DFT results

Compound; Symmetry; Case; lab value; Theory; Calculated energy gap [eV]
Ir4Cd; R-3m; -0.75% biaxial strain in the (0001) plane; -; DFT (r2SCAN); 0.0
NaAg3Li4S4; P-43m, No. 215; +1% (001) biaxial strain; -; HSEsol; 2.0
GeY2S4; I-4m2, No. 119; -; -; DFT (r2SCAN); 1.5
delafossite CuAlO2; R-3m; -; -; PBE0; 4.4
Te; Pm-3m; -3% uniaxial strain along [110]; unstrained Te (trigonal): band gap 0.33 eV (thermal gap); DFT (r2SCAN); 0.0
InGaZnO4; R3m, No. 160; (0001)-plane biaxial strain: +2.4%, cell clamped out of plane; unstrained InGaZnO4 (R-3m): band gap 3.5 eV (single crystal); hybrid DFT (HSE06); 2.6
CoNiI4; C2/m, No. 12; +3% (100) biaxial strain; -; rev-vdW-DF2; 0.0
GeSi3O8; C2, No. 5; -0.75% (001) biaxial strain; -; DFT (PBEsol); 4.8
ScNbZr2F6; Amm2; at 1.5 GPa; -; HSE03; 0.0
LaVSe2Te2; P-6m2; -; -; rVV10; 0.0
AlTaO4; Pnc2, No. 30; -; -; DFT (PBE); 3.6
SrMgO2; R-3m, No. 166; at a pressure of 4 GPa; -; AM05; 3.5
Y2TaNbO8; C2, No. 5; uniaxial strain ∥ [010]: -3%; -; RPBE; 3.8
Mg2AsI; R3m, No. 160; lattice parameters set to Mg2AsBr values; -; hybrid DFT (HSE06); 1.8
Na2Au2PbGe; Cm; +4.5% biaxial strain in the (001) plane; -; DFT (PBE); 0.0
Zr2AgIn; P4mm, No. 99; -; -; DFT (PBE); 0.0